First-principles data

Compound	Symmetry	System	Theory	Remark	Result
InGaPSb	Pmm2	(100) surface, 6.3 Å film	r2SCAN+rVV10	doubtful	vacuum work function 4.65 eV
hexagonal LaH3O3	P63/m	-	DFT (PBEsol)	-	calculated largest gap near E$_F$ 3.694 eV; calculated occupied-unoccupied gap 3.694 eV
YSc$_2$Pd$_4$Zn	R$\bar{3}$m	-	r2SCAN+SOC	-	density of states within about 0.4 eV of the Fermi energy 0.591 states/eV per atom
Sr$_3$SiCl$_2$	C2/m	substitutional selenium on the chlorine site, on 1 of 10 sublattice sites	PET-OMAD-S (machine-learned potential)	-	substitutional energy 0.06 eV